r²SCAN+rVV10 gives KBiO2 (space group C2/c) a calculated density of 6.31 g cm⁻³ and a crystal binding energy relative to isolated atoms of 3.84 eV atom⁻¹.

r²SCAN+rVV10 predicts that Rb2Ge2Se5 (space group C2/c) has a calculated density of 4.09 g cm⁻³, an energy above the lowest-energy combination of other phases of -24 meV atom⁻¹ and a crystal binding energy relative to isolated atoms of 3.40 eV atom⁻¹. Experimentally, Rb2Ge2Se5 (phase not stated) has a density of 4.04 g/cm³ (calculated from X-ray cell).

r²SCAN+rVV10 gives Bi2Ga3Te6 (space group P-3m1) a calculated density of 6.41 g cm⁻³, an energy above the lowest-energy combination of other phases of 25 meV atom⁻¹ and a crystal binding energy relative to isolated atoms of 2.98 eV atom⁻¹.

r2SCAN meta-GGA predicts that CsYCdSe3 (space group Cmcm) has a calculated density of 4.93 g cm⁻³, an energy above the lowest-energy combination of other phases of -8 meV atom⁻¹ and a crystal binding energy relative to isolated atoms of 3.86 eV atom⁻¹. Experiment gives CsYCdSe3 (Cmcm) a density of 5.114 g/cm³ (orthorhombic, 153 K, calculated from X-ray cell).

r²SCAN+rVV10 predicts that ReAlGe (space group P4/nmm) has a calculated density of 11.11 g cm⁻³ and a crystal binding energy relative to isolated atoms of 5.45 eV atom⁻¹.

r2SCAN meta-GGA gives K16O7(O2) (space group Immm) a calculated density of 2.40 g cm⁻³, an energy above the lowest-energy combination of other phases of 16 meV atom⁻¹ and a crystal binding energy relative to isolated atoms of 2.72 eV atom⁻¹.

DFT (PBE) gives MgPd2Sb (space group Fm-3m) a calculated density of 8.48 g cm⁻³, an energy above the lowest-energy combination of other phases of -20 meV atom⁻¹, a crystal binding energy relative to isolated atoms of 3.50 eV atom⁻¹ and a Fermi-level density of states of 0.34 per eV per atom.

r²SCAN+rVV10 predicts that Nb3O4N2Br (space group Pmm2) has a calculated density of 4.80 g cm⁻³, an energy above the lowest-energy combination of other phases of 324 meV atom⁻¹ and a crystal binding energy relative to isolated atoms of 6.14 eV atom⁻¹.

r²SCAN+rVV10 gives ScPdAs (space group P6_3mc) a calculated density of 7.15 g cm⁻³, a crystal binding energy relative to isolated atoms of 5.05 eV atom⁻¹ and a Fermi-level density of states of 0.041 per eV per atom.

r²SCAN+rVV10 predicts that PbBrCl3 (space group P2_1/m) has a calculated density of 4.26 g cm⁻³, an energy above the lowest-energy combination of other phases of 53 meV atom⁻¹ and a crystal binding energy relative to isolated atoms of 2.58 eV atom⁻¹.

r2SCAN meta-GGA predicts that Ir3Se8 (space group R-3) has a calculated density of 9.22 g cm⁻³, an energy above the lowest-energy combination of other phases of -14 meV atom⁻¹, a crystal binding energy relative to isolated atoms of 4.14 eV atom⁻¹ and a Fermi-level density of states of 0.38 per eV per atom.

DFT (PBEsol) gives Li3Ir2 (space group R-3m) a calculated density of 9.68 g cm⁻³ and a Fermi-level density of states of 0.97 per eV per atom.